{"formula": "monoclinic Cr1 Mn2 O6", "sg": "P21/c", "xc": "r2SCAN+U", "average volume per atom [Å3/atom]": 9.3}